CuGaSSe (Pmm2, orthorhombic), +2% biaxial strain in (001), no Poisson relaxation by PET-OMAD-S+D3(BJ) (machine-learned potential) → E_strain 8.071 meV/atom, average in-plane normal stress (+ tensile, − compressive) 3.208 GPa
C2SiTi (P6_3mc, hexagonal), +3% biaxial strain in (0001), no Poisson relaxation by mBJ → average electron effective mass 0.47 m_0